Compound  Case  Functional  Remark  Log10 of the equilibrium fractional coverage by the intact molecule, ignoring reactions (250 °C)
Cl-terminated α-cristobalite SiO2(101) (4.9 Cl/nm²)  HfCl4 adsorbed, supercell area 1.63 nm², p_gas = 10 Pa  transition-state theory on ωB97M-V//r²SCAN+rVV10  not checked against measurements  -9.2
amorphous Si3N4 with 4.3 NH2 and 4.3 NH per nm²  Mo(CO)6 adsorbed on a full inhibitor layer of trichloro(propyl)silane (bound by Si(nPr)Cl3 + H* → SiC3H7Cl2* + HCl; 2.6 per nm²), 1.16 nm² cell, gas at 10 Pa  transition-state theory on optB88-vdW//r²SCAN+rVV10  not checked against measurements; one patch of a glass that a learned potential made; the slab has a lower form; with estimated vibrations  -5.6